DFT-PBE gives Ruddlesden-Popper strontium orthotitanate (-2% biaxial strain in the (001) plane) a hole mass (harmonic mean over directions) of 1.427 m_e.
DFT-PBE predicts that β-cristobalite silicon dioxide (space group I-42d) (+2% uniaxial strain along [001]) has a hole mass (harmonic mean over directions) of 3.335 m_e.
PBE+D4 gives rock-salt NaBr (space group Fm-3m) (at 2 GPa) a hole mass (harmonic mean over directions) of 0.920 m_e.
DFT-r2SCAN predicts that BaAlGeH (space group P3m1) (+2% biaxial strain in the (0001) plane, other dimensions held) (remark: doubtful) has a hole mass (harmonic mean over directions) of 0.757 m_e.